Formula, Space group, Case, Method, Remark, Result
beta-Si3N4, P63/m, "B on Si's site next to C on N's site, on the N site with 3 Si neighbours at a mean 1.73 Å, net spin 0 μB at charge 0 and 1 μB at charge -1", HSE06 + one-dimensional multiphonon theory, "from an extrapolated curve; depends on where the coupling is taken; such values missed their lab check badly, and real capture can be far faster", direct multiphonon capture cross-section at 300 K (electron capture at charge 0) 1.5e-14 cm²; direct multiphonon capture cross-section at 150 K (electron capture at charge 0) 1.9e-14 cm²; direct multiphonon capture cross-section at 450 K (electron capture at charge 0) 1.4e-14 cm²; direct multiphonon capture coefficient at 300 K (electron capture at charge 0) 2.1e-07 cm³/s; activation energy of the capture cross-section near 300 K (electron capture at charge 0) -0.01 eV
corundum (aluminium oxide), -, "Hf–Cl complex (HfAl–ClO), charge +1, spin 1/2, about C1 symmetry, nucleus: Al with 6 O at 1.81 to 1.99 Å, 3.19 Å from the atom with the most spin", HSE06 hybrid DFT, the isotropic part lacks core polarization, isotropic ²⁷Al hyperfine coupling a 15.0 MHz; axial ²⁷Al hyperfine coupling b (A∥ = a + 2b) 0.77 MHz
molybdenum, "Im-3m, cubic", "substitutional-interstitial Mn-N pair (Mn on the Mo site), 108-site supercell, 2.16 Å apart, sharing 4 host neighbours, N beside 5 Mo", r2SCAN meta-GGA, "not checked against measurements; the functionals find different magnetic states; this functional magnetizes the host in some of these cells, perhaps spuriously; the interaction reaches far, so further shells and periodic images may matter", binding energy (positive if they attract) 0.194 eV
a-In–Ga–Zn–O with cation ratio In:Ga:Zn = 5:1:3, -, "In atom (bonded to 6 O; to 5 O without the defect; 3.91 Å from the defect) at an O vacancy holding one H (charge +1; as H on metal; the missing O was bonded to 2 In and 2 Zn; nearest metals In at 1.9 Å, Zn at 2.0 Å, Zn at 2.4 Å, In at 2.6 Å and Ga at 3.5 Å)", r2SCAN meta-GGA, "such values missed their lab check, which had only other elements; a learned potential made the glass", quadrupole coupling C_Q of ¹¹⁵In 394 MHz; field-gradient asymmetry η 0.73
4H-silicon carbide, "P6_3mc, hexagonal", "Be–B complex (BeSi–BSi), 4H polytype, charge 0, spin 1/2, on the hexagonal site of Si and the hexagonal site of Si, about C1 symmetry, nucleus: Be with 3 C at 1.77 to 1.82 Å, part of the defect, 1.82 Å from the atom with the most spin", HSE06 hybrid DFT, the cell is far too small for this state, isotropic ⁹Be hyperfine coupling a 1.68 MHz; axial ⁹Be hyperfine coupling b (A∥ = a + 2b) -0.70 MHz; quadrupole coupling eQVzz/h of ⁹Be 2.11 MHz; field-gradient asymmetry η 0.25; net spin on the atom (in its Voronoi cell) 0.017 electrons; net s spin on the atom (in its PAW sphere) -0.001 electrons
amorphous InGaZnO4 (cooled at 270 K/ps), -, "O atom (neighbours Zn at 2.03 Å (which has 5 O), In at 2.09 Å (4 O), Zn at 2.20 Å (5 O), In at 2.21 Å (6 O); 3.37 Å from the defect) at an O vacancy holding one H (charge 0; as H on metal; the missing O was bonded to 1 In, 1 Ga and 2 Zn; nearest metals Ga at 1.8 Å, Zn at 1.9 Å, Zn at 2.2 Å, In at 2.4 Å and Zn at 3.4 Å)", r2SCAN meta-GGA, not checked against measurements; a learned potential made the glass; it may ionize in a larger cell; this form is never the stable one in HSE06, isotropic ¹⁷O hyperfine coupling -35.8 MHz; principal ¹⁷O hyperfine value (smallest in size) -26.8 MHz; principal ¹⁷O hyperfine value (middle in size) -26.8 MHz; principal ¹⁷O hyperfine value (largest in size) -53.9 MHz
amorphous phase of CaMgSi2O6, -, "reaction Si-O + NH3 → Si-NH2 + H-O of one molecule with one Si-O bond, at one 1.7 Å bond picked for a low transition state, with the attacked Si bonded to 5 O, and the leaving O to 2 Si at an angle of 126° to the bond", transition-state theory on r2SCAN+rVV10, "not checked against measurements; a learned potential made the glass; other bonds change too; may be several orders of magnitude too high; the search is unsure in glasses with a metal; rough, as the saddle's unstable mode wasn't resolved; no tunnelling or back reaction", "log10 of the rate per bond in s⁻¹ (in equilibrium with the gas at 1 bar, 25 °C) -15.1"
wurtzite GaN, P63mc, "Mg on Ga's site next to Zn on Ga's site, charge -1, spin 1/2, about C1 symmetry, nucleus: Ga with 4 N at 1.92 to 1.96 Å, 3.64 Å from the atom with the most spin", DD-PBE0 on HSE06 geometries, -, quadrupole coupling eQVzz/h of ⁶⁹Ga -7.64 MHz; net spin on the atom (in its Voronoi cell) -0.002 electrons